r²SCAN on HSE06 geometries gives F on O's site next to Li on Ga's site in beta-Ga2O3 [C2/m] (charge +1, spin 1, on the Ga site with 4 O at a mean 1.84 Å and the O site with 3 Ga at a mean 1.91 Å, about Cs symmetry, nucleus: Li with 3 O at 1.83 to 1.93 Å and 1 F at 1.88 Å, part of the defect, 1.93 Å from the atom with the most spin) a ⁷Li isotropic hyperfine coupling constant of -2.85 MHz, a lithium-7 axial hyperfine parameter (A∥ − a<sub>iso</sub>)/2 of -1.08 MHz, a ⁷Li quadrupolar coupling constant C<sub>Q</sub> of 0.15 MHz and a spin-up minus spin-down electron count in the atom's Voronoi cell of -0.007 electrons.
r²SCAN with semicore states gives an O atom (bonded to 1 Ga and 2 Zn at 1.81 to 1.91 Å) in a-In–Ga–Zn–O with cation ratio In:Ga:Zn = 1:1:4 (quenched sample no. 6, free of defects) (remark: such values missed their lab check; a learned potential made the glass) an oxygen-17 quadrupolar coupling C_Q of 4.84 MHz.
DFT-HSE06 predicts that a defect pair of titanium on the aluminum site and silicon on the aluminum site in AlN (charge 0, spin 1, about C1 symmetry, nucleus: Si with 4 N at 1.72 to 1.79 Å, part of the defect, 3.17 Å from the atom with the most spin) (remark: the isotropic part lacks core polarization) has a ²⁹Si isotropic hyperfine coupling constant of -18.0 MHz and a ²⁹Si anisotropic hyperfine parameter b (with A∥ = a + 2b) of -0.66 MHz.
HSE06 on r²SCAN geometries gives an In atom (bonded to 5 O; to 4 O without the defect; 3.96 Å from the defect) at an O vacancy with one H 4.6 Å away (charge +1; as H on metal; the missing O was bonded to 1 In and 3 Zn; the metals nearest to the vacant site are Zn at 1.9 Å, Zn at 2.3 Å, In at 2.6 Å, Zn at 2.9 Å and Ga at 3.2 Å) in non-crystalline InGaZnO<sub>4</sub> formed by cooling at 270 kelvin per picosecond (remark: such values missed their lab check, which had only other elements; a learned potential made the glass; includes a lasting rearrangement of the glass) a ¹¹⁵In quadrupole coupling C_Q (eQV_zz/h) of -334 MHz.
DFT-HSE06 gives V_As near the interface of coherently strained In<sub>0.5</sub>Al<sub>0.5</sub>As on In<sub>0.5</sub>Ga<sub>0.5</sub>As(001) (5.1 Å from interface 1 on the In<sub>0.5</sub>Al<sub>0.5</sub>As side, at a site with 2 Al and 2 In nearest neighbours) (remark: one site in one model; includes a wider rearrangement of the stack; this method missed its lab check) an effective correlation energy U (negative for negative-U behavior), charge state -1 of 0.65 eV.
r²SCAN ΔSCF on r²SCAN+rVV10 geometries gives an F atom (in F4S, which has no bond to the surface; bonded to S; F-S 1.75 Å; one of 2 alike) of reacted SF6 (split into F4S (with no bond to the surface) and 2 × F (on Si)) on Si(100)-(2×1) with the dangling bond of every dimer atom saturated by one F (at a coverage of 0.85/nm²) (remark: not checked against measurements; other products may be lower) an E<sub>B</sub>(F 1s) − E<sub>B</sub>(F 1s, F bonded to S in SF<sub>6</sub> gas) of -3.77 eV, an initial-state contribution to the F 1s core-level shift relative to F bonded to S in gas-phase SF<sub>6</sub> of -1.11 eV and a F 1s core-level shift minus its initial-state part, relative to F bonded to S in gas-phase SF<sub>6</sub> of -2.66 eV.
PBE0-D3(BJ)//ωB97X-D3(BJ) predicts that the gas-phase reaction Hf(CH3)2Cp2 + HOSiH2OSiH2OH → Hf(OSiH2OSiH2OH)(CH3)2Cp + CpH (path: direct proton transfer from the second OH; second reactant: a molecular model of a pair of neighbouring silanols; surface modeled: silica) (remark: not checked against measurements; part of the path wasn't followed, so the barrier may be higher) has a TS enthalpy at 298 K relative to separated reactants (singlet pathway, step 2 of 2) of 32.2 kJ/mol.
HISS predicts that oxygen vacancy in amorphous mixed In–Ge oxide, metal ratio In:Ge = 5:1 (site-averaged, E<sub>F</sub> at the CBM, relative to ½O<sub>2</sub>) (remark: a learned potential made the glass; not checked against measurements; some of its traps are shallow in r2SCAN, and may ionise in a larger cell; at some sites another trap is over 1 eV lower) has an E^f (q = 0) of 3.50 eV.
r²SCAN on HSE06 geometries predicts that bromine on the oxygen site in baddeleyite-type HfO<sub>2</sub> (charge +2, spin 1/2, on the O site with 3 Hf at a mean 2.08 Å, about C1 symmetry, nucleus: O with 3 Hf at 2.04 to 2.15 Å, 2.64 Å from the atom with the most spin) (remark: this charge is never the stable one) has a ¹⁷O quadrupole coupling constant of -0.76 MHz and a spin-up minus spin-down electron count in the atom's Voronoi cell of 0.043 electrons.
PBEsol on HSE06 geometries predicts that a defect pair of sulfur on the oxygen site and magnesium on the silicon site in alpha-quartz SiO<sub>2</sub> (charge +1, spin 1/2, about C1 symmetry, nucleus: Mg with 4 O at 1.84 to 2.16 Å, part of the defect, 3.45 Å from the atom with the most spin) (remark: this charge is never the stable one; the isotropic part lacks core polarization) has an isotropic HFCC of magnesium-25 of 0.60 MHz and an axial component b of the ²⁵Mg hyperfine tensor (A<sub>∥</sub> = A<sub>iso</sub> + 2b) of -0.12 MHz.
r²SCAN-D4//ωB97X-D3(BJ) predicts that the gas-phase abstraction Rh(EtCp)(cod) + H → Rh(cyclo[C(CH2CH2)CHCHCHCH])(cod) + H2 (cod: 1,5-cyclooctadiene) (remark: the same calculation in ωB97M-V missed its lab check on transition metals' reaction enthalpies) has a heat of reaction ΔH at 298 K of -26.2 kJ/mol.
PBE0-D3(BJ)//ωB97X-D3(BJ) predicts that the gas-phase dissociative ionization e⁻ + Mn(EtCp)(OH) → Mn(OH) + EtCp⁺ + 2 e⁻ (remark: not checked against measurements; a ground state's spin is unsure) has a 0 K thermochemical limit for the reaction of 10.92 eV.
r²SCAN with half a core hole gives an O atom (neighbours Ga at 1.86 Å (which has 4 O), Ga at 1.86 Å (5 O), Zn at 2.21 Å (4 O), Zn at 2.27 Å (5 O); 2.61 Å from the defect) at an O vacancy (charge +2; the missing O was bonded to 2 Ga and 1 Zn; nearest metals Zn at 1.5 Å, Ga at 2.1 Å, Ga at 2.9 Å, Zn at 3.1 Å and Ga at 3.3 Å) in amorphous Ga-Zn mixed oxide with a molar Ga-to-Zn ratio of 1:1 (spectrum broadened by 1 eV, photon energies calibrated using the experimental ZnO peak) (remark: such values missed their lab check; a learned potential made the glass; includes a lasting rearrangement of the glass) an E<sub>onset</sub> (O K-edge, σ = 0.25 Mb) of 532.32 eV, a spectral centroid E<sub>c</sub> of the oxygen K-edge absorption in the range 528 to 548 eV of 538.98 eV, an energy position of peak 1 of 3 in the O K-edge X-ray absorption near-edge structure of 535.4 eV, a position of the 2nd of 3 oxygen K-edge absorption peaks of 540.6 eV and an E<sub>peak</sub> (O K-edge absorption, peak 3 of 3) of 543.4 eV.
r²SCAN-D4/SMD//B3LYP-D4 predicts that oxidation of the Si-H bond of Si(SiH<sub>3</sub>)<sub>3</sub>-H by H<sub>2</sub>O<sub>2</sub> in HF-containing aqueous solution, Si(SiH<sub>3</sub>)<sub>3</sub>-H modelling Si (3 more explicit waters, c(etchant) = 1 mol/L, etchant preassembled, oxidation in one step) (remark: this method missed its lab check; the change with temperature is unreliable; another saddle is lower in this method) has a log10(k<sub>Eyring</sub>/s⁻¹) per bond at 80 °C with 1 mol/L pre-associated etchant of -3.8.
PBEsol ΔSCF on r²SCAN+rVV10 geometries gives an N atom (in C6H18N3Ti; bonded to 2 C and Ti) of reacted Ti(NMe2)4 (split into C6H18N3Ti (on N and Si) and C2H6N (on Si)) on clean β-Si<sub>3</sub>N<sub>4</sub>(0001) surface (at a coverage of 0.67/nm²) (remark: its lab check passed, but had no case like this; the surface is metastable, as it has a lower form; other products may be lower) a N 1s binding energy (referenced to the vacuum level of the adsorbate-free surface, calibrated to one measured line) of 403.57 eV and an E<sub>B</sub>(N 1s) − E<sub>B</sub>(substrate N 1s) of 0.76 eV.
DD-RSH-CAM gives iron on the silicon site in Si<sub>2</sub>CN<sub>4</sub> [Aea2] (remark: this method missed its lab check on levels) a spectral width of the emission at room temperature (h⁺ capture, initial q = -2) of 0.75 eV.